Simulation summary

crystal & system & functional & remark & XPS chemical shift ΔE$_b$ of the In 3d level relative to its mean in the defect-free film [eV] \\
\hline
amorphous In-Zn oxide (In:Zn = 2:1) & In atom (neighbours O at 2.05, 2.12, 2.15 and 2.22 Å; H at 1.89 Å; nearest metal In at 3.13 Å; 1.89 Å from the defect) at an O vacancy holding one H (charge +1; as H on metal; the missing O was bonded to 3 In and 1 Zn; nearest metals In at 2.0 Å, Zn at 2.2 Å, In at 2.2 Å, In at 2.7 Å and Zn at 3.3 Å) & LAK ΔSCF on r²SCAN geometries & not checked against measurements; a learned potential made the glass; without the cell's charged background, about 0.2 eV higher per unit of positive charge & 0.10 \\
amorphous In-Ga-Zn oxide (In:Ga:Zn = 2:3:1) & In atom (with a share of the trapped electrons; neighbours O at 2.15, 2.23, 2.23 and 2.38 Å; nearest metal Ga at 2.70 Å; 1.59 Å from the defect) at an O vacancy with one H 2.5 Å away (charge -1; as H on metal; the missing O was bonded to 2 In, 1 Ga and 1 Zn; the metals nearest to the vacant site are In at 1.6 Å, Ga at 1.7 Å, Zn at 2.3 Å, In at 2.6 Å and In at 3.5 Å) & LAK ΔSCF on r²SCAN geometries & not checked against measurements; a learned potential made the glass; metals trap two of the electrons, and in HSE06 such forms are almost never as stable as charge +1; without the cell's charged background, about 0.2 eV higher per unit of positive charge & -0.07 \\